First-principles data

P substituting for W at the coincidence interface of tetragonal WSi2(110) with N-terminated TiN(111), substituting for W 0.5 Å from the interface plane, one solute atom per 0.71 nm², matched at 4:9 surface cells, rotated by 0.2°, TiN strained by 1.2% and 0.4% / DFT-r2SCAN (remark: not checked against measurements; an idealized interface, with no sites tried inside the TiN) / segregation energy relative to a substitutional site in bulk WSi2 (negative = favorable segregation) -3.82 eV